r2SCAN on r2SCAN+rVV10 geometries predicts that a Cl atom (in Cl2Ti; bonded to Ti; one of 2 alike) of the adsorbed product of the step O-H* + O-TiCl3* → (O)2TiCl2* + HCl (earlier: TiCl4 binds at O-H and loses Cl as HCl) on hydroxylated alpha-phase Al2O3 (0001) with 15.3 × 10¹⁴ bridging OH groups per cm² (θ = 0.73 nm⁻²) (remark: the product may have lower forms) has a Bader charge of Cl (ground state) of -0.67 e, a Bader charge of Cl (with the core hole, counting its charge) of 0.07 e, an adsorbate's gain of Bader electrons with the core hole (which overstates the charge transfer) of 0.27 and a range of the initial-state Cl 2p3/2 shifts over the like atoms (highest less lowest) of 0.30 eV.
r2SCAN on r2SCAN+rVV10 geometries gives a Cl atom (in Cl5W; bonded to W) of reacted WCl6 (split into Cl5W (on Ir) and Cl (on Ir)) on Ir(111) (clean surface) (θ = 0.98 nm⁻²) (remark: other products may be lower) a Bader charge of Cl (ground state) of -0.50 e.
r2SCAN on r2SCAN+rVV10 geometries predicts that a Cl atom (in ClMoO2; bonded to Mo) of the adsorbed product of the step Si-H* + MoO2Cl2 → Si-MoO2Cl* + HCl on H/Si(111) (1 ML, one H on each top Si) (θ = 0.87 nm⁻²) (remark: the product may have lower forms; less sure, as electrons probably drifted into a level that the hole pulls down) has a Bader charge of Cl (with the core hole, counting its charge) of 0.10 e and an adsorbate's gain of Bader electrons with the core hole (which overstates the charge transfer) of 0.42.
DFT-r2SCAN predicts that Cl trapped at a vacancy of Ru in RuAl [Pm-3m] (Cl next to 8 Al and 3 Ru) has a Bader charge of Cl of -0.88 e and a Bader volume of Cl of 17.2 Å³.
r2SCAN on r2SCAN+rVV10 geometries gives a Cl atom (in CH3AlCl; bonded to Al, and to Mo of the surface) of reacted AlMe2Cl (split into CH3AlCl (on Mo and O) and CH3 (on Mo)) on (110) surface of molybdenum with a 2×1 superstructure of oxygen in threefold hollows at half-monolayer coverage (θ = 0.89 nm⁻²) (remark: other products may be lower) a Bader charge of Cl (ground state) of -0.77 e, a Bader charge of Cl (with the core hole, counting its charge) of -0.09 e and an adsorbate's gain of Bader electrons with the core hole (which overstates the charge transfer) of 0.35.
r2SCAN on r2SCAN+rVV10 geometries gives a Cl atom (in Cl3Si; bonded to Si, and to Al of the surface) of reacted SiCl4 (split into Cl3Si (on Al) and Cl (on Al)) on bare Al(111) (coverage 0.91 per nm²) (remark: other products may be lower) a Bader charge of Cl (ground state) of -0.80 e, a Bader charge of Cl (with the core hole, counting its charge) of -0.13 e and an adsorbate's gain of Bader electrons with the core hole (which overstates the charge transfer) of 0.45.
r2SCAN on r2SCAN+rVV10 geometries gives a Cl atom (bonded to Ta, and to Ru of the surface; one of 2 alike) of intact adsorbed TaCl5 on Ru(0001) (clean surface) (θ = 0.99 nm⁻²) a Bader charge of Cl (ground state) of -0.52 e, a Bader charge of Cl (with the core hole, counting its charge) of -0.02 e and an adsorbate's gain of Bader electrons with the core hole (which overstates the charge transfer) of 0.71.
r2SCAN on r2SCAN+rVV10 geometries predicts that a Cl atom (no bond to the surface; accepting 3 H bonds from O) of reacted HfCl4 (split into Cl3Hf (on O) and Cl (with no bond to the surface)) on AlN(0001) with 0.75 ML OH and 0.25 ML H2O together capping every top Al atom (θ = 1.00 nm⁻²) (remark: the slab has an unscreened polarization field; the surface is metastable, as it has a lower form; other products may be lower) has a Bader charge of Cl (ground state) of -0.69 e, a Bader charge of Cl (with the core hole, counting its charge) of 0.06 e and an adsorbate's gain of Bader electrons with the core hole (which overstates the charge transfer) of 0.22.
r2SCAN on r2SCAN+rVV10 geometries predicts that a Cl atom (in Cl2Hf; bonded to Hf; one of 2 alike) of the adsorbed product of the step O-H* + O-HfCl3* → (O)2HfCl2* + HCl (earlier: HfCl4 binds at O-H and loses Cl as HCl) on amorphous SiO2 with 4.1 OH groups/nm² (θ = 0.69 nm⁻²) (remark: one small patch, and a learned potential made the glass; the surface is metastable, as it has a lower form; the product may have lower forms) has a Bader charge of Cl (ground state) of -0.62 e, a Bader charge of Cl (with the core hole, counting its charge) of 0.12 e, an adsorbate's gain of Bader electrons with the core hole (which overstates the charge transfer) of 0.19 and a range of the initial-state Cl 2p3/2 shifts over the like atoms (highest less lowest) of 0.14 eV.
r2SCAN on r2SCAN+rVV10 geometries predicts that a Cl atom (in C2H6AlCl; bonded to Al, and to Ti of the surface) of reacted AlMe2Cl (inserted into a surface bond) on pristine C54 TiSi2(001) (θ = 0.64 nm⁻²) (remark: the thin slab distorts; the surface is metastable, as it has a lower form; other products may be lower) has a Bader charge of Cl (ground state) of -0.78 e, a Bader charge of Cl (with the core hole, counting its charge) of -0.09 e and an adsorbate's gain of Bader electrons with the core hole (which overstates the charge transfer) of 0.42.
r2SCAN on r2SCAN+rVV10 geometries gives a Cl atom (bonded to Hf of the surface) of reacted SiCl2 (split into ClSi (on Hf and O) and Cl (on Hf)) on hydroxylated m-HfO2(-111) with terminal and bridging OH coverages of 2.3 and 2.3 nm⁻² (θ = 0.76 nm⁻²) (remark: other products may be lower) a Bader charge of Cl (ground state) of -0.71 e, a Bader charge of Cl (with the core hole, counting its charge) of 0.05 e and an adsorbate's gain of Bader electrons with the core hole (which overstates the charge transfer) of 0.22.
DFT-r2SCAN predicts that an added Cl atom (bonded to 1 Ti at 2.39 Å and 2 Zr at 2.47 to 2.70 Å; 2.1 Å into the monoclinic ZrO2(010) from the electrode's outer plane) at Cl on O's site (2.1 Å into the monoclinic ZrO2(010) from the electrode's outer plane) in a stack of MIM structure with a monoclinic ZrO2(010) dielectric, TiN(001) electrodes and 5.5 × 10¹⁴ cm⁻² of excess O (remark: one small model of the interface) has a Bader charge of Cl (ground state) of -0.69 e and a gain of electrons on the atom with a core hole (in the bands within about 1 eV of the Fermi level) of 0.00.
r2SCAN on r2SCAN+rVV10 geometries gives a Cl atom (bonded to 3 F) of gaseous chlorine trifluoride (ClF3) (molecule in isolation) a Bader charge of Cl (ground state) of 1.32 e and a Bader charge of Cl (with the core hole, counting its charge) of 1.40 e.
DFT-r2SCAN gives an extra Cl atom in amorphous Ta36Si14N50 (in one cell, at the highest saddle of the easiest endless path, with nearby atoms Si 2.12, N 2.29, Ta 2.45, Ta 2.85, Ta 3.09 Å away) (remark: a learned potential made the glass) a Bader charge of Cl of -0.76 e, a rough partial volume of Cl of 19.1 Å³, a change in the cell's magnetic moment on adding Cl of 0.64 μB and a largest displacement of a host atom (one of N) of 1.12 Å.
r2SCAN on r2SCAN+rVV10 geometries predicts that a Cl atom (bonded to Mo, and to 2 Cu of the surface; one of 2 alike) of intact adsorbed MoOCl4 on Cu(111) (clean surface) (θ = 1.14 nm⁻²) (remark: at best metastable, as a reacted form is lower) has a Bader charge of Cl (ground state) of -0.56 e, a Bader charge of Cl (with the core hole, counting its charge) of -0.04 e and an adsorbate's gain of Bader electrons with the core hole (which overstates the charge transfer) of 0.61.
r2SCAN on r2SCAN+rVV10 geometries predicts that a Cl atom (bonded to Si; accepting an H bond from N; one of 2 alike) of intact adsorbed SiCl4 on β-Si3N4 (0001) facet functionalized with NH2 at 6.0/nm² and NH at 6.0/nm² (θ = 0.67 nm⁻²) has a Bader charge of Cl (ground state) of -0.75 e, a Bader charge of Cl (with the core hole, counting its charge) of 0.00 e, an adsorbate's gain of Bader electrons with the core hole (which overstates the charge transfer) of 0.13 and a range of the initial-state Cl 2p3/2 shifts over the like atoms (highest less lowest) of 0.09 eV.